Q: What does r2SCAN-D4//ωB97X-D3(BJ) give for the reactant complex of the gas-phase reaction Hf(CH3O)3Cp + Si(OH)(NH2)3 → Hf(OSi(NH2)3)(CH3O)3 + CpH (singlet; second reactant: a molecular model of a silanol on nitride; surface modeled: silicon nitride) (remark: not checked against measurements)?
A: The enthalpy at 298 K relative to the separated reactants is -61.9 kJ/mol.

Task: estimate the r2SCAN-D4//ωB97X-D3(BJ) result for the reactant complex of the gas-phase oxidative addition Rh(EtCp) + SiH2Cl2 → Rh(SiH2Cl)(EtCp)Cl (total spin 1) (remark: not checked against measurements).
Answer: enthalpy at 298 K relative to the separated reactants -179.5 kJ/mol

Task: estimate the ωB97M-V//ωB97X-D3(BJ) result for the reactant complex of the gas-phase oxidative addition Rh(C2H4)Cp + SiH2Cl2 → RhH(SiHCl2)(C2H4)Cp (singlet state) (remark: not checked against measurements).
Answer: enthalpy at 298 K relative to the separated reactants -64.2 kJ/mol

Q: What does r2SCAN-D4//ωB97X-D3(BJ) give for the product complex of the gas-phase protolysis Ru(C2H5)Cp(CO)2 + HCl → Ru(C2H5)Cl(CO)2 + CpH (singlet) (remark: not checked against measurements)?
A: The enthalpy at 298 K relative to the separated reactants is 7.7 kJ/mol.

Q: What does ωB97M-V//ωB97X-D3(BJ) give for a ligand-exchange intermediate for AlH(CH3)2(g) + AlI3(g) → AlH(CH3)I(g) + Al(CH3)I2(g) (S = 0, new bonds formed and old bonds not yet broken) (remark: not checked against measurements)?
A: The enthalpy at 298 K relative to the separated reactants is -99.7 kJ/mol.

Q: What does PW6B95-D3(BJ)//ωB97X-D3(BJ) give for the pre-reactive complex for gas-phase ligand exchange between RuF5 and SiH2Cl2 to form RuClF4 and SiH2ClF (quartet PES) (remark: not checked against measurements)?
A: The enthalpy at 298 K relative to the separated reactants is -83.7 kJ/mol.

Q: What does ωB97M-V//ωB97X-D3(BJ) give for the reactant complex of the gas-phase abstraction RuF5 + SiCl3 → RuF4 + SiCl3F (quintet) (remark: not checked against measurements)?
A: The enthalpy at 298 K relative to the separated reactants is -79.4 kJ/mol.

Task: estimate the ωB97M-V//ωB97X-D3(BJ) result for the complex of NbHBr4 with Al(CH3)2Br formed when NbBr5 and AlH(CH3)2 exchange ligands in the gas phase (singlet state) (remark: not checked against measurements).
Answer: enthalpy at 298 K relative to the separated reactants -155.0 kJ/mol

Task: estimate the ωB97M-V//ωB97X-D3(BJ) result for the reactant complex of the gas-phase reaction Hf(N(CH3)2)3Cp + Si(OH)(NH2)3 → Hf(OSi(NH2)3)(N(CH3)2)2Cp + HN(CH3)2 (singlet; second reactant: a molecular model of a silanol on nitride; surface modeled: silicon nitride) (remark: not checked against measurements).
Answer: enthalpy at 298 K relative to the separated reactants -40.4 kJ/mol

Task: estimate the PW6B95-D3(BJ)//ωB97X-D3(BJ) result for the reactant complex of the gas-phase oxidative addition RhCp + SiH2Cl2 → RhH(SiHCl2)Cp (total spin 1) (remark: not checked against measurements).
Answer: enthalpy at 298 K relative to the separated reactants -71.0 kJ/mol

Task: estimate the r2SCAN-D4//ωB97X-D3(BJ) result for the product complex of the gas-phase reaction MoOF4 + Si(OH)3(Si(OH)3) → MoO(Si(OH)3)F3 + SiF(OH)3 (singlet; second reactant: a molecular model of an oxygen vacancy, which is an Si-Si bond; surface modeled: silica) (remark: not checked against measurements).
Answer: enthalpy at 298 K relative to the separated reactants -135.1 kJ/mol

Q: What does PW6B95-D3(BJ)//ωB97X-D3(BJ) give for the pre-reaction complex of the gas-phase silylation NiCl2 + Si2H6 → Ni(SiH3)Cl + SiH3Cl (total spin 1) (remark: not checked against measurements)?
A: The enthalpy at 298 K relative to the separated reactants is -39.8 kJ/mol.

Q: What does r2SCAN-D4//ωB97X-D3(BJ) give for the product complex of the gas-phase abstraction Rh(acac)3 + OH → Rh(CH3C(O)CHC(CH2)O)(acac)2 + H2O (doublet; acac: acetylacetonate) (remark: not checked against measurements)?
A: The enthalpy at 298 K relative to the separated reactants is -137.5 kJ/mol.

Q: What does PW6B95-D3(BJ)//ωB97X-D3(BJ) give for the pre-reaction complex of the gas-phase reaction CH3C(O)OH + Si(OCH3)(OSiH3)3 → Si(OH)(OSiH3)3 + CH3OC(CH3)O (singlet; second reactant: a molecular model of a methoxy group; surface modeled: silica) (remark: not checked against measurements)?
A: The enthalpy at 298 K relative to the separated reactants is -44.5 kJ/mol.

Q: What does PBE0-D3(BJ)//ωB97X-D3(BJ) give for a ligand-exchange intermediate for ScCl3(g) + AlH(CH3)2(g) → ScHCl2(g) + Al(CH3)2Cl(g) (S = 0, new bonds formed and old bonds not yet broken) (remark: not checked against measurements)?
A: The enthalpy at 298 K relative to the separated reactants is -159.1 kJ/mol.

Q: What does r2SCAN-D4//ωB97X-D3(BJ) give for the pre-reaction complex of the gas-phase oxidative addition PtCl2(CO) + HI → PtHCl2I(CO) (singlet state) (remark: not checked against measurements)?
A: The enthalpy at 298 K relative to the separated reactants is -87.1 kJ/mol.

Q: What does r2SCAN-D4//ωB97X-D3(BJ) give for the reactant complex of the gas-phase oxidative addition Ru(CH3)Cp(CO) + SiH2Cl2 → RuH(SiHCl2)(CH3)Cp(CO) (singlet) (remark: not checked against measurements)?
A: The enthalpy at 298 K relative to the separated reactants is -52.1 kJ/mol.

Task: estimate the PBE0-D3(BJ)//ωB97X-D3(BJ) result for the reactant complex of the gas-phase abstraction Ru(EtCp)2 + H → Ru(cyclo[C(CHCH3)CHCHCHCH])(EtCp) + H2 (doublet) (remark: not checked against measurements).
Answer: enthalpy at 298 K relative to the separated reactants -1.4 kJ/mol

Task: estimate the r2SCAN-D4//ωB97X-D3(BJ) result for the reactant complex of the gas-phase ligand exchange Co(acac)2 + BH3 → CoH(acac) + BH2OC(CH3)(CHC(CH3)(O)) (quartet; acac: acetylacetonate) (remark: not checked against measurements).
Answer: enthalpy at 298 K relative to the separated reactants -93.7 kJ/mol

Q: What does PBE0-D3(BJ)//ωB97X-D3(BJ) give for an oxidative-addition intermediate in the homogeneous gas reaction between RhCl(PF3)2 and H2 that produces RhH2Cl(PF3)2 (S = 0, new bonds formed and old bonds not yet broken) (remark: not checked against measurements)?
A: The enthalpy at 298 K relative to the separated reactants is -45.7 kJ/mol.

Task: estimate the PW6B95-D3(BJ)//ωB97X-D3(BJ) result for the InCl3···SiCl3 pre-reaction complex for gas-phase abstraction leading to InCl2 + SiCl4 (in the doublet electronic state) (remark: not checked against measurements).
Answer: enthalpy at 298 K relative to the separated reactants -33.2 kJ/mol

Task: estimate the r2SCAN-D4//ωB97X-D3(BJ) result for the reactant complex of the gas-phase reaction HF + Si(NH2)3 → H + SiF(NH2)3 (doublet; second reactant: a molecular model of a K centre, which is a threefold Si with an unpaired electron; surface modeled: silicon nitride) (remark: not checked against measurements).
Answer: enthalpy at 298 K relative to the separated reactants -51.4 kJ/mol

Task: estimate the ωB97M-V//ωB97X-D3(BJ) result for an intermediate in the gas-phase addition of BH3 to RuOF4 to form RuH(BH2O)F4 (S = 0, new bonds formed and old bonds not yet broken) (remark: not checked against measurements; spin-contaminated).
Answer: enthalpy at 298 K relative to the separated reactants -22.0 kJ/mol

Task: estimate the ωB97M-V//ωB97X-D3(BJ) result for a ligand-exchange intermediate for RhCl(CO)2(g) + AlH(CH3)2(g) → RhH(CO)2(g) + Al(CH3)2Cl(g) (S = 0, new bonds formed and old bonds not yet broken) (remark: not checked against measurements).
Answer: enthalpy at 298 K relative to the separated reactants -247.1 kJ/mol

Q: What does PBE0-D3(BJ)//ωB97X-D3(BJ) give for the complex of MoO2ClI with AlClI2 formed when MoO2Cl2 and AlI3 exchange ligands in the gas phase (singlet state) (remark: not checked against measurements)?
A: The enthalpy at 298 K relative to the separated reactants is -100.6 kJ/mol.

Task: estimate the r2SCAN-D4//ωB97X-D3(BJ) (ωB97X-V for some structures) result for the complex of WHCl4 with AlH2Cl formed when WCl5 and AlH3 exchange ligands in the gas phase (in the doublet electronic state) (remark: not checked against measurements; strong spin-orbit coupling is left out).
Answer: enthalpy at 298 K relative to the separated reactants -227.2 kJ/mol

Q: What does PW6B95-D3(BJ)//ωB97X-D3(BJ) give for a ligand-exchange intermediate for TiBr4(g) + BH3(g) → TiHBr3(g) + BH2Br(g) (S = 0, new bonds formed and old bonds not yet broken) (remark: not checked against measurements)?
A: The enthalpy at 298 K relative to the separated reactants is -73.6 kJ/mol.

Task: estimate the ωB97M-V//ωB97X-D3(BJ) result for the reactant complex of the gas-phase abstraction Ru(PhEt)(chd) + CH3 → Ru(cyclo[C(CHCH3)CHCHCHCHCH])(chd) + CH4 (doublet; PhEt: ethylbenzene, chd: 1,3-cyclohexadiene) (remark: not checked against measurements).
Answer: enthalpy at 298 K relative to the separated reactants -3.4 kJ/mol

Task: estimate the PW6B95-D3(BJ)//ωB97X-D3(BJ) result for the reactant complex of the gas-phase reaction Ru(C2H5)Cp(CO) + Si(NH2)4 → RuH(NHSi(NH2)3)(C2H5)Cp(CO) (singlet; second reactant: a molecular model of an amino group; surface modeled: silicon nitride) (remark: not checked against measurements).
Answer: enthalpy at 298 K relative to the separated reactants -54.9 kJ/mol

Task: estimate the PBE0-D3(BJ)//ωB97X-D3(BJ) result for the reactant complex of the gas-phase abstraction Ti(N(CH3)2)4 + CH3 → Ti(CH3NCH2)(N(CH3)2)3 + CH4 (in the doublet electronic state) (remark: not checked against measurements).
Answer: enthalpy at 298 K relative to the separated reactants -7.5 kJ/mol

Q: What does PW6B95-D3(BJ)//ωB97X-D3(BJ) give for the pre-reaction complex of the gas-phase oxidative addition RhCl(CO) + CH4 → RhH(CH3)Cl(CO) (total spin 1) (remark: not checked against measurements; a structure keeps a stray imaginary mode)?
A: The enthalpy at 298 K relative to the separated reactants is -9.2 kJ/mol.

Q: What does PBE0-D3(BJ)//ωB97X-D3(BJ) give for the reactant complex of the gas-phase reaction MoOF4 + SiH(OSiH3)3 → Mo(Si(OSiH3)3)(OH)F4 (singlet; second reactant: a molecular model of a hydride; surface modeled: silica) (remark: not checked against measurements)?
A: The enthalpy at 298 K relative to the separated reactants is -50.9 kJ/mol.